amorphous Zr2Al2O7, reaction Zr-O + NH3 → Zr-NH2 + H-O of one molecule with one Zr-O bond, at one 2.02 Å bond picked as typical, with the attacked Zr bonded to 7 O, and the leaving O to 1 Al and 2 Zr at angles of 106° and 121° to the bond by PBE0-D3(BJ) on r2SCAN+rVV10 geometries (remark: barely checked against measurements; a learned potential made the glass; other bonds change too; probably about 0.2 eV too low, to judge by coupled cluster on molecules; the search is unsure in glasses with a metal; the attacked bond doesn't fully break; includes a lasting rearrangement of the glass) → energy of the transition state with respect to the separated reactants (free molecule and glass) 3.05 eV
Cu in Fm-3m, No. 225, random substitution of copper by arsenic, 12.0 per 100 lattice sites, atoms at rest, averaged over directions by r2SCAN + Kubo-Greenwood on PBEsol geometries → ρ0 60.1 uOhm cm, residual electrical resistivity normalized by defect concentration 5.0 μΩ cm per % of sites
amorphous indium gallium oxide with an atomic In:Ga ratio of 1:1, O atom (bonded to 1 In and 2 Ga; 3.80 Å from the defect) at an O vacancy holding one H (charge +1; as H on metal; the missing O was bonded to 1 In and 2 Ga; nearest metals Ga at 1.6 Å, In at 2.1 Å, Ga at 2.1 Å, In at 3.5 Å and Ga at 3.7 Å) by DFT-r2SCAN (remark: not checked against measurements; a learned potential made the glass; without the cell's charged background, about 0.2 eV higher per unit of positive charge; with the core hole its sign may differ) → initial-state O 1s core-level shift (CLS) from the mean O binding energy in the defect-free film 0.30 eV, initial-state ΔBE(O 1s) vs. the same atom without the defect 0.56 eV
polar orthorhombic HfO2 (S.G. 29, Pca21), 3.12% O site vacancies, uncompensated, (001) film at -2% biaxial strain, Hf32O62 cell, uniform polarization reversal with oxygen crossing the cation planes, through Pbcm by r2SCAN+rVV10 → transition-state cell volume normalised by the number of cation sites 31.62 Å^3, computed band gap (at the transition state) 2.1 eV
TiO2 (anatase, 16 f.u.) with Bi on 1 of the Ti sites and F on 1 of the O sites, lowest arrangement found, stress-free, space group P1, the ideal anatase cell's axes a ≤ b by DFT (LDA) (remark: not checked against measurements; functionals give different space groups) → lattice parameter along the a axis 3.748 angstrom, unit-cell dimension b 3.762 angstrom, cell parameter along the c axis 9.794 angstrom, formula-unit volume 34.52 Å^3, largest departure of a unit-cell angle from 90° 0.1 deg
AlN, Au_Al, charge +1, spin 3/2, about C3v symmetry, nucleus: Al with 4 N at 1.87 to 1.89 Å, 3.17 Å from the atom with the most spin, mean of 6 alike by r2SCAN on HSE06 geometries → Voronoi atomic spin population ρ 0.006 electrons
reaction of H3O⁺(aq) with the low-k SiOCH model cluster Si(OH)3-CH3 that hydrolyzes the Si–C bond, no further explicit waters, etchant at 1 mol/L, direct path with no adduct by ωB97M-V/SMD//B3LYP-D4 (remark: this method missed its lab check; a structure keeps a stray imaginary mode; with so few waters the barrier may be far off) → gas-phase ΔEel part of the activation Gibbs energy at 25 °C 158.3 kJ/mol, implicit solvation term in ΔG‡ (25 °C) -19.1 kJ/mol, zero-point component ΔE_ZPE of the Gibbs activation energy at 25 °C -12.5 kJ/mol, thermal contribution to the activation enthalpy (excluding zero-point energy) at 25 °C -0.7 kJ/mol, −TΔS‡ at 25 °C 3.0 kJ/mol
TiAl3 in I4/mmm, No. 139, I_i, most stable site, I takes a site of Al and pushes that atom out, I next to 4 Ti and 8 Al, host Al displaced off the lattice sites, I taken from HI with release of H2 by DFT-r2SCAN (remark: not checked against measurements; the lowest interstitial has a host atom off its site, which may take a high barrier to reach; a lower, broken-up form of the interstitial isn't counted) → solution energy E_sol excluding zero-point energy 5.22 eV, dissolution energy including zero-point vibrational energy 5.24 eV
silicon-rich amorphous SiN:H containing 13 at.% hydrogen (modeled as Si52N56H16), reaction Si-H + NH3 → Si-NH2 + H2 of one molecule with one Si-H bond, at one 1.48 Å bond picked as typical, with the attacked Si bonded to H at 1.48, N at 1.75, N at 1.77 and Si at 2.41 Å, and the leaving H to 1 Si by transition-state theory on r2SCAN+rVV10 (remark: not checked against measurements; the glass is a bond-switching model; other bonds change too; may be several orders of magnitude too high; includes the molecule's move from another atom, where it may react more easily; no tunnelling or back reaction) → log10 of the first-order rate constant in s⁻¹ at 25 °C for a molecule adjacent to the bond -18.8
amorphous InGaZnO_x (In/Ga/Zn molar ratio 1/3/6), O atom (bonded to 2 In and 1 Ga; 1.69 Å from the defect) at interstitial H (charge -1; as a hydroxyl; nearest metals Ga at 2.5 Å, Zn at 2.7 Å, Ga at 2.8 Å, Zn at 2.9 Å and In at 2.9 Å) by LAK on r2SCAN geometries (remark: such values missed their lab check; a learned potential made the glass; metals trap two of the electrons, and in HSE06 such forms are almost never as stable as charge +1; includes a lasting rearrangement of the glass) → ¹⁷O quadrupolar coupling constant C_Q 3.32 MHz
Si3Ge:Mn (P-4m2, [Mn] = 7.5×10²⁰ cm⁻³, 6.25% of Ge sites), ordered alloy, periodic array of neutral dopants, at the undoped r2SCAN lattice, site symmetry -42m by DFT-r2SCAN (remark: not checked against measurements) → average bond length around Mn 2.410 angstrom, displacement of the Mn atom from its ideal lattice site 0.00 angstrom, supercell magnetic moment per dopant atom 3 μ_B, average first-nearest-neighbor (1NN) distance at the host site prior to substitution 2.396 angstrom
amorphous indium zinc oxide with an atomic In:Zn ratio of 1:1, O atom (bonded to 2 In and 2 Zn; 2.65 Å from the defect) at an O vacancy with one H 3.4 Å away (charge -1; as H on metal; the missing O was bonded to 3 In and 1 Zn; the metals nearest to the vacant site are Zn at 1.6 Å, In at 1.9 Å, In at 1.9 Å, In at 2.8 Å and In at 3.4 Å) by LAK on r2SCAN geometries (remark: such values missed their lab check; a learned potential made the glass; it may ionize in a larger cell; metals trap two of the electrons, and in HSE06 such forms are almost never as stable as charge +1) → ¹⁷O quadrupolar coupling constant C_Q 1.89 MHz